First-principles data

Formula & Symmetry & Functional & Result \\
\hline
CrNa$_{2}$Cl$_{4}$ & #14 & r²SCAN+U & mean combined spin moment of each Cr atom and the polarization it induces 4 Bohr magnetons \\
Pd$_{3}$Eu & #221 & r²SCAN+U & mean combined spin moment of each Eu atom and the polarization it induces 6.88 Bohr magnetons \\